Relaxed structures from a DFT study of the aqueous oxidation of the Ge-Ge bond of Ge(GeH3)3-GeH3 (a cluster model of germanium) by H2O2 with F⁻; 3 further explicit waters, its parts already together, one-step oxidation

They can include metastable forms and fragments. Learned potentials proposed many of the starting structures.

The reactants' complex (1 F, 5 Ge, 20 H and 5 O atoms, charge -1, singlet), relaxed in B3LYP-D4 in a continuum of water:
31
pbc="F F F"
Ge -0.239 -1.295 -1.354
Ge -0.759 -1.506 1.02
Ge -1.616 -3.755 1.424
Ge -2.484 0.105 1.631
Ge 1.224 -1.194 2.407
O 3.109 2.096 -2.756
O 1.812 1.817 -3.33
F 0.264 3.171 -1.848
O 0.963 2.114 0.406
O 3.013 0.6 -0.505
O -2.287 2.619 -1.666
H -1.214 -2.154 -2.189
H -0.351 0.162 -1.835
H 1.196 -1.793 -1.641
H -0.569 -4.824 1.042
H -2.889 -4.017 0.589
H -1.974 -3.951 2.914
H -3.765 -0.118 0.798
H -1.999 1.55 1.37
H -2.854 -0.008 3.126
H 0.997 -1.835 3.795
H 2.448 -1.881 1.763
H 1.561 0.294 2.624
H 3.129 1.496 -1.959
H 1.187 2.377 -2.764
H 0.201 1.611 0.731
H 0.657 2.538 -0.446
H 2.701 -0.299 -0.69
H 2.231 1.07 -0.109
H -1.317 2.823 -1.743
H -2.376 2.184 -0.805

The products' complex (1 F, 5 Ge, 20 H and 5 O atoms, charge -1, singlet), relaxed in B3LYP-D4 in a continuum of water:
31
pbc="F F F"
Ge -1.969 3.139 1.136
Ge -1.121 0.961 0.403
Ge -2.607 -0.113 -1.226
Ge -0.556 -0.46 2.308
Ge 0.784 2.493 -1.756
O -0.469 -3.168 -0.647
O 0.48 1.225 -0.483
F 3.233 -1.819 0.013
O 1.925 -3.966 0.764
O 1.226 -1.248 -1.55
O 2.751 0.567 1.024
H -0.918 3.883 1.986
H -3.229 2.912 1.997
H -2.35 4.026 -0.066
H -1.796 -0.543 -2.464
H -3.716 0.859 -1.681
H -3.281 -1.358 -0.614
H 0.207 0.347 3.377
H -1.874 -0.968 2.929
H 0.294 -1.67 1.888
H 2.151 2.12 -2.345
H -0.354 2.399 -2.785
H 0.796 3.859 -1.05
H -1.07 -2.75 -0.012
H 0.086 -2.42 -0.995
H 1.053 -3.804 0.348
H 2.025 -1.471 -0.997
H 2.454 -3.162 0.511
H 0.938 -0.372 -1.209
H 1.951 0.84 0.525
H 2.959 -0.337 0.671
